Simulation summary

Q: What does HSE give for the carbon-germanium pair (C_i–Ge_C) in cubic C (Fd-3m) (charge -1, spin 1/2, about Cs symmetry, nucleus: C with 3 C at 1.33 to 1.44 Å and 1 Ge at 2.08 Å, part of the defect, 1.33 Å from the atom with the most spin)?
A: The smallest-magnitude principal value of the ¹³C hyperfine tensor is -23.8 MHz, the intermediate-magnitude principal value of the ¹³C hyperfine tensor is -24.9 MHz, the largest-magnitude principal value of the ¹³C hyperfine tensor is -31.0 MHz and the core contribution to A_iso(¹³C) is 2.50 MHz.